First-principles data

Task: estimate the HISS result for C interstitial near the interface of SiO₂ on both c-plane faces of 4H-SiC (model no. 3) (SiO₂/4H-SiC interface 1 (Si face, (0001)), 1.9 Å into the 4H-SiC, bonded to 1 C and 2 Si for q = +2, to 4 Si for q = -2) (remark: one site in one model; its depth differs with its charge; the same calculation in HSE06 missed its lab check).
Answer: trap energy ET − EV for the +2/+1 transition, with EV of 4H-SiC 0.77 eV